DFT results

## SnMg₂K₃Cl₉ (#164)
HSE06 results
theoretical band-gap energy: 4.19 eV

## Ag3F8 (P21/c)
HSE06 results
theoretical band-gap energy: 2.49 eV

## Ba7Ti2Nb4O21 (R-3m)
r²SCAN results
theoretical band-gap energy: 3.12 eV

## SnWP₂O₈ (#12)
HSE06 results
theoretical band-gap energy: 1.82 eV